DFT results

[r2SCAN] HfZrO4 (Pc), interstitial H next to interstitial H, an ordered alloy, in its lowest form at each charge (remark: not checked against measurements): (0/2-) level relative to the valence band maximum = 3.18 eV, pressure coefficient of the (0/-2) charge transition level with respect to the valence band edge = 3 meV/GPa, pressure derivative of the (0/-2) level depth below the conduction-band minimum = 10 meV/GPa
[PBE0-D3(BJ)//ωB97X-D3(BJ)] the gas-phase ion-pair formation e⁻ + C2H5I → CH2I⁺ + CH3⁻ + e⁻, parent molecule: iodoethane (remark: not checked against measurements): thermochemical onset at 0 K = 12.26 eV
[r2SCAN+rVV10] Cu6 cluster on Ta(110), most favorable stacked or standing-up configuration: d_min(Cu-Cu) in the cluster = 2.35 Å, shortest distance to a surface Ta atom = 2.52 Å, Σq_Bader over the cluster atoms = -1.98 e, net spin magnetisation of the cluster by Hirshfeld partitioning = 0.0 μB, adhesion energy of the cluster to the support, without cluster relaxation energy (positive = attractive) = 13.66 eV
[HSE06-D3(BJ)//r2SCAN+rVV10] amorphous InGaZnO4 with 6.9 OH per nm², reaction [C4H9S]* + Hf(NMe2)4 → NMe2* + [C4H9S]Hf(NMe2)3 (Hf(NMe2)4 = tetrakis(dimethylamido)hafnium) at a full inhibitor layer of butanethiol (bound by BuSH + OH* → C4H9S* + H2O; 5.2 per nm²), 1.16 nm² cell (remark: not checked against measurements; one patch of a glass that a learned potential made; the slab has a lower form): ΔE, separated reactants → adsorbed products = 0.38 eV
[r2SCAN + Boltzmann transport with a constant relaxation time] RhPb2 (I4/mcm), r2SCAN structure (remark: this method missed its lab check on Hall coefficients for a constant mean free path; the mean Hall coefficient's sign depends on the scattering that is assumed): ordinary R_H (B ∥ a, B → 0, 295 K) = 3.03 ×10⁻¹⁰ m³/C, weak-field ordinary Hall constant at 295 K for a c-axis field (positive if hole-like) = -1.23 ×10⁻¹⁰ m³/C, orientationally averaged weak-field ordinary Hall coefficient at 295 K = 1.61 ×10⁻¹⁰ m³/C
[r2SCAN+rVV10 + harmonic transition-state theory on rescaled rev-vdW-DF2 geometries and vibrations] outward diffusion of O at the Al-terminated γ-TiAl(110) surface, indices of the four-atom cell, 1.5 O atoms/nm², from its most stable site up to 2.15 Å deep to that on the surface (remark: not checked against measurements; the slab may have a lower magnetic state): base-10 logarithm of the rate constant in s⁻¹ at 200 °C = 0.6, base-10 logarithm of the rate constant in s⁻¹ at 300 °C = 2.8, base-10 logarithm of the rate constant in s⁻¹ at 400 °C = 4.3
[r2SCAN+rVV10] Cl-terminated Ge(001)-(2×1) except at the reaction site, reaction BH3(g) → BH2* + H* (dissociative adsorption) at the two atoms of one dimer (bare Ge and bare Ge), A = 2.56 nm² per surface cell (remark: other bonds change too): product-state bond length of the newly formed B–Ge bond = 1.99 Å, product-state bond length of the newly formed H–Ge bond = 1.54 Å
[r2SCAN+rVV10] amorphous Al₂O₃ with 7.2 OH groups/nm², O atom (bonded to C, and to Al of the surface) of intact adsorbed HCHO, 0.90 nm⁻² coverage (remark: one small patch, and a learned potential made the glass; the surface is metastable, as it has a lower form; at best metastable, as a reacted form is lower): O-C bond distance = 1.22 Å, adsorbate–surface O–Al bond length = 2.02 Å, height z (z = 0 at the top heavy atom of the adsorbate-free surface) = -0.1 Å
[LAK] O_i in a TiN(001)/a-Al₂O₃/TiN(001) stack with 5.2 extra O atoms/nm², distance to the outermost electrode plane 2.1 Å, interface 2, sheet density 8.6×10¹³ cm⁻² (remark: one site in one model; the defect moves or rebonds away from this site; includes another atom's leaving its site): change in the electrode's Bader electron count caused by the defect = -1.51, Q_Bader(O) = -1.41 e
[CCSD(T)//ωB97X-D3(BJ)] gas-phase dissociative electron attachment e⁻ + Ag(allyl) → Ag⁻ + allyl (remark: not checked against measurements): thermochemical onset at 0 K = 0.05 eV
[optB86b-vdW] bilayer of α-In2Se3 (fourfold side down) in AbBcA BcCaB stacking, atomic planes listed from the bottom, A/B/C for anions and a/b/c for cations (remark: not checked against measurements; rough, as the gap is nearly or fully closed; a layer's own planes slip at some shifts, so it may keep its form only by symmetry): valence band maximum with respect to the top-surface vacuum level = -6.441 eV, vacuum-aligned CBM (top-side vacuum reference) = -6.467 eV
[transition-state theory on optB88-vdW//r2SCAN+rVV10] bare Ru(0001), reaction Ru(EtCp)2 → C14H17Ru* + H* (by C-H scission; Ru(EtCp)2 = bis(ethylcyclopentadienyl)ruthenium) at a full inhibitor layer of hexanethiol (bound by HexSH → C6H13S* + ½ H2; 5.7 per nm²), 1.57 nm² cell, gas at 10 Pa (remark: not checked against measurements; a structure isn't fully relaxed; from a constrained structure, not a true saddle; the inhibitors move aside, over an unknown barrier; with estimated vibrations): Arrhenius activation energy for reaction from the adsorbed state (250 °C) = 6.47 eV, log10 of the first-order rate constant for reaction of the adsorbed species, in s⁻¹, at 250 °C = -49.5, log10 of the reaction probability per surface collision at 250 °C = -63.3
[r2SCAN] In₂O₃ (amorphous), In atom (with a share of the trapped electrons; neighbours O at 2.13, 2.19, 2.28 and 2.61 Å; nearest metal In at 3.04 Å; 1.51 Å from the defect) at an O vacancy (charge 0; the missing O was bonded to 3 In; nearest metals In at 1.5 Å, In at 1.8 Å, In at 3.0 Å, In at 3.6 Å and In at 3.7 Å) (remark: a learned potential made the glass): s-electron gain inside the atomic sphere vs. the same atom with no defect = 0.14
[r2SCAN+rVV10] amorphous HfO₂ with 6.7 OH/nm², reaction Hf(NMe2)4 → HfC8H24N4(H)* (in which the surface's O-H bond parts, with what it took from the surface in brackets; Hf(NMe2)4 = tetrakis(dimethylamido)hafnium) at a full inhibitor layer of 1,2,4-triazole (bound by triazole + OH* → C2H2N3* + H2O; 4.2 per nm²), A = 1.19 nm² per cell (remark: one patch of a glass that a learned potential made): reacting N–H bond distance at the saddle point = 1.48 Å, reacting O–H bond distance at the saddle point = 1.17 Å
[harmonic transition-state theory on RPBE//rev-vdW-DF2] CH₂C(N)CH₂O(ads) → CH₂C(CH₂)N(ads) + O(ads) on the Cu(111) surface: log10 of the forward rate constant in s⁻¹ at 200 °C = 1.3, log10 of the forward rate constant in s⁻¹ at 300 °C = 3.4, log10 of the forward rate constant in s⁻¹ at 400 °C = 4.9, log10 of the reverse rate constant in s⁻¹ at 300 °C, per site at unit coverages = 7.8
[rev-vdW-DF2] interstitial S in the Rh(111) subsurface, 1.8 sulfur atoms per nm², in the most stable of the sites lying 2.15 to 4.3 Å under the surface: height h of S above the top atoms of the bare surface = -3.14 Å, nearest S–Rh separation = 2.14 Å, net charge on sulfur (Bader partitioning) = -0.12 e